Computed values

strontium fluorapatite (Sr$_5$(PO$_4$)$_3$F), valence-band holes by r²SCAN+SOC (remark: The holes are so heavy that they may hop rather than move in bands, which the calculation assumes) => thermoelectric power (TEP) at 900 K with doping of 1e+18 per cubic centimetre 843 uV/K, thermoelectric power (TEP) at 900 K with doping of 1e+19 per cubic centimetre 645 uV/K, thermoelectric power (TEP) at 900 K with doping of 1e+20 per cubic centimetre 446 uV/K, thermoelectric power (TEP) at 900 K with doping of 1e+21 per cubic centimetre 247 uV/K
AgIn2AsS2 (space group I-4m2), holes by HSE06+SOC => thermoelectric power (TEP) at 900 K with doping of 1e+18 per cubic centimetre 428 uV/K, thermoelectric power (TEP) at 900 K with doping of 1e+19 per cubic centimetre 485 uV/K, thermoelectric power (TEP) at 900 K with doping of 1e+20 per cubic centimetre 296 uV/K, thermoelectric power (TEP) at 900 K with doping of 1e+21 per cubic centimetre 132 uV/K
beta-CaAlF$_5$, conduction-band electrons by r²SCAN+SOC => thermoelectric power (TEP) at 900 K with doping of 1e+18 per cubic centimetre -565 uV/K, thermoelectric power (TEP) at 900 K with doping of 1e+19 per cubic centimetre -368 uV/K, thermoelectric power (TEP) at 900 K with doping of 1e+20 per cubic centimetre -182 uV/K
KAg$_2$PS$_4$ (space group I$\bar{4}$2m, #121), valence-band holes by r²SCAN+SOC => thermoelectric power (TEP) at 900 K with doping of 1e+18 per cubic centimetre 640 uV/K, thermoelectric power (TEP) at 900 K with doping of 1e+19 per cubic centimetre 443 uV/K, thermoelectric power (TEP) at 900 K with doping of 1e+20 per cubic centimetre 263 uV/K, thermoelectric power (TEP) at 900 K with doping of 1e+21 per cubic centimetre 126 uV/K
CdZn$_4$Se$_5$ (space group R3m, #160), valence-band holes by HSE06+SOC => thermoelectric power (TEP) at 900 K with doping of 1e+18 per cubic centimetre 590 uV/K, thermoelectric power (TEP) at 900 K with doping of 1e+19 per cubic centimetre 394 uV/K, thermoelectric power (TEP) at 900 K with doping of 1e+20 per cubic centimetre 212 uV/K, thermoelectric power (TEP) at 900 K with doping of 1e+21 per cubic centimetre 94 uV/K
CaTi$_5$O$_{11}$ (space group Pnma, #62), conduction-band electrons by HSE => thermoelectric power (TEP) at 900 K with doping of 1e+18 per cubic centimetre -785 uV/K, thermoelectric power (TEP) at 900 K with doping of 1e+19 per cubic centimetre -587 uV/K, thermoelectric power (TEP) at 900 K with doping of 1e+20 per cubic centimetre -389 uV/K, thermoelectric power (TEP) at 900 K with doping of 1e+21 per cubic centimetre -193 uV/K
Ag$_4$(SO$_4$)Te (space group P2$_1$3, #198), conduction-band electrons by HSE06+SOC => thermoelectric power (TEP) at 900 K with doping of 1e+18 per cubic centimetre -500 uV/K, thermoelectric power (TEP) at 900 K with doping of 1e+19 per cubic centimetre -304 uV/K, thermoelectric power (TEP) at 900 K with doping of 1e+20 per cubic centimetre -131 uV/K
Rh2WO6 (space group P42/mnm), holes by HSE06+SOC => thermoelectric power (TEP) at 900 K with doping of 1e+18 per cubic centimetre 620 uV/K, thermoelectric power (TEP) at 900 K with doping of 1e+19 per cubic centimetre 622 uV/K, thermoelectric power (TEP) at 900 K with doping of 1e+20 per cubic centimetre 426 uV/K, thermoelectric power (TEP) at 900 K with doping of 1e+21 per cubic centimetre 228 uV/K
Sn$_6$SiO$_8$ (space group F$\bar{4}$3m, #216), conduction-band electrons by r²SCAN+SOC => thermoelectric power (TEP) at 900 K with doping of 1e+18 per cubic centimetre -660 uV/K, thermoelectric power (TEP) at 900 K with doping of 1e+19 per cubic centimetre -462 uV/K, thermoelectric power (TEP) at 900 K with doping of 1e+20 per cubic centimetre -267 uV/K, thermoelectric power (TEP) at 900 K with doping of 1e+21 per cubic centimetre -91 uV/K
Na$_3$LiP$_2$O$_7$ (space group C222$_1$, #20), valence-band holes by HSE06+SOC (remark: The holes are so heavy that they may hop rather than move in bands, which the calculation assumes) => thermoelectric power (TEP) at 900 K with doping of 1e+18 per cubic centimetre 855 uV/K, thermoelectric power (TEP) at 900 K with doping of 1e+19 per cubic centimetre 657 uV/K, thermoelectric power (TEP) at 900 K with doping of 1e+20 per cubic centimetre 458 uV/K, thermoelectric power (TEP) at 900 K with doping of 1e+21 per cubic centimetre 261 uV/K
CuHg$_2$InS$_4$ (space group Pmn2$_1$, #31), valence-band holes by HSE06+SOC => thermoelectric power (TEP) at 900 K with doping of 1e+18 per cubic centimetre 94 uV/K, thermoelectric power (TEP) at 900 K with doping of 1e+19 per cubic centimetre 508 uV/K, thermoelectric power (TEP) at 900 K with doping of 1e+20 per cubic centimetre 327 uV/K, thermoelectric power (TEP) at 900 K with doping of 1e+21 per cubic centimetre 145 uV/K
RbLiCrO$_4$ (space group P31c, #159), conduction-band electrons by r²SCAN+SOC (remark: The electrons are so heavy that they may hop rather than move in bands, which the calculation assumes) => thermoelectric power (TEP) at 900 K with doping of 1e+18 per cubic centimetre -875 uV/K, thermoelectric power (TEP) at 900 K with doping of 1e+19 per cubic centimetre -676 uV/K, thermoelectric power (TEP) at 900 K with doping of 1e+20 per cubic centimetre -478 uV/K, thermoelectric power (TEP) at 900 K with doping of 1e+21 per cubic centimetre -278 uV/K
cubic RbMgF$_3$, conduction-band electrons by HSE06+SOC => thermoelectric power (TEP) at 900 K with doping of 1e+18 per cubic centimetre -539 uV/K, thermoelectric power (TEP) at 900 K with doping of 1e+19 per cubic centimetre -342 uV/K, thermoelectric power (TEP) at 900 K with doping of 1e+20 per cubic centimetre -159 uV/K
Ga$_2$Te$_2$Se (space group Cc, #9), conduction-band electrons by r²SCAN+SOC => thermoelectric power (TEP) at 900 K with doping of 1e+18 per cubic centimetre -688 uV/K, thermoelectric power (TEP) at 900 K with doping of 1e+19 per cubic centimetre -492 uV/K, thermoelectric power (TEP) at 900 K with doping of 1e+20 per cubic centimetre -306 uV/K, thermoelectric power (TEP) at 900 K with doping of 1e+21 per cubic centimetre -148 uV/K
SrZn$_2$P$_2$ (space group P$\bar{3}$m1, #164), conduction-band electrons by r²SCAN+SOC (remark: The undoped crystal's own electrons and holes change the coefficient by 10 μV/K or more up to 10¹⁸ per cm³ at 900 K, and the second set's often at heavier doping and lower temperature too. Those values hang on the gap, and on giving electrons and holes the same relaxation time. r2SCAN usually makes a gap too narrow. HSE06 gives these bands a gap of 1.45 eV) => thermoelectric power (TEP) at 900 K with doping of 1e+18 per cubic centimetre -662 uV/K, thermoelectric power (TEP) at 900 K with doping of 1e+19 per cubic centimetre -486 uV/K, thermoelectric power (TEP) at 900 K with doping of 1e+20 per cubic centimetre -291 uV/K, thermoelectric power (TEP) at 900 K with doping of 1e+21 per cubic centimetre -119 uV/K
LaCuSe$_2$ (space group P2$_1$/c, #14), valence-band holes by r²SCAN+SOC => thermoelectric power (TEP) at 900 K with doping of 1e+18 per cubic centimetre 614 uV/K, thermoelectric power (TEP) at 900 K with doping of 1e+19 per cubic centimetre 422 uV/K, thermoelectric power (TEP) at 900 K with doping of 1e+20 per cubic centimetre 240 uV/K, thermoelectric power (TEP) at 900 K with doping of 1e+21 per cubic centimetre 112 uV/K
NaCa$_4$(BO$_3$)$_3$ (space group Ama2, #40), conduction-band electrons by HSE06+SOC => thermoelectric power (TEP) at 900 K with doping of 1e+18 per cubic centimetre -562 uV/K, thermoelectric power (TEP) at 900 K with doping of 1e+19 per cubic centimetre -365 uV/K, thermoelectric power (TEP) at 900 K with doping of 1e+20 per cubic centimetre -179 uV/K
CuZn$_2$AlSe$_4$ (space group I$\bar{4}$2m, #121), conduction-band electrons by r²SCAN+SOC => thermoelectric power (TEP) at 900 K with doping of 1e+18 per cubic centimetre -391 uV/K, thermoelectric power (TEP) at 900 K with doping of 1e+19 per cubic centimetre -204 uV/K, thermoelectric power (TEP) at 900 K with doping of 1e+20 per cubic centimetre -73 uV/K
Hg(NH2)Cl (space group Pmma), holes by HSE06+SOC => thermoelectric power (TEP) at 900 K with doping of 1e+18 per cubic centimetre 746 uV/K, thermoelectric power (TEP) at 900 K with doping of 1e+19 per cubic centimetre 547 uV/K, thermoelectric power (TEP) at 900 K with doping of 1e+20 per cubic centimetre 350 uV/K, thermoelectric power (TEP) at 900 K with doping of 1e+21 per cubic centimetre 166 uV/K
Ta3O7F (space group Cmmm), holes by r²SCAN+SOC => thermoelectric power (TEP) at 900 K with doping of 1e+18 per cubic centimetre 804 uV/K, thermoelectric power (TEP) at 900 K with doping of 1e+19 per cubic centimetre 606 uV/K, thermoelectric power (TEP) at 900 K with doping of 1e+20 per cubic centimetre 408 uV/K, thermoelectric power (TEP) at 900 K with doping of 1e+21 per cubic centimetre 213 uV/K
CaTe2O5 (space group P21/c), electrons by r²SCAN+SOC => thermoelectric power (TEP) at 900 K with doping of 1e+18 per cubic centimetre -669 uV/K, thermoelectric power (TEP) at 900 K with doping of 1e+19 per cubic centimetre -471 uV/K, thermoelectric power (TEP) at 900 K with doping of 1e+20 per cubic centimetre -277 uV/K, thermoelectric power (TEP) at 900 K with doping of 1e+21 per cubic centimetre -110 uV/K
CaGe3S4 (space group Cmcm), electrons by HSE06+SOC => thermoelectric power (TEP) at 900 K with doping of 1e+18 per cubic centimetre -641 uV/K, thermoelectric power (TEP) at 900 K with doping of 1e+19 per cubic centimetre -449 uV/K, thermoelectric power (TEP) at 900 K with doping of 1e+20 per cubic centimetre -272 uV/K, thermoelectric power (TEP) at 900 K with doping of 1e+21 per cubic centimetre -133 uV/K
SrYCuSe$_2$S (space group Cmcm, #63), conduction-band electrons by HSE06+SOC => thermoelectric power (TEP) at 900 K with doping of 1e+18 per cubic centimetre -561 uV/K, thermoelectric power (TEP) at 900 K with doping of 1e+19 per cubic centimetre -364 uV/K, thermoelectric power (TEP) at 900 K with doping of 1e+20 per cubic centimetre -179 uV/K
Cu$_2$GaAlO$_4$ (space group P$\bar{3}$m1, #164), conduction-band electrons by r²SCAN+SOC => thermoelectric power (TEP) at 900 K with doping of 1e+18 per cubic centimetre -568 uV/K, thermoelectric power (TEP) at 900 K with doping of 1e+19 per cubic centimetre -371 uV/K, thermoelectric power (TEP) at 900 K with doping of 1e+20 per cubic centimetre -184 uV/K, thermoelectric power (TEP) at 900 K with doping of 1e+21 per cubic centimetre -47 uV/K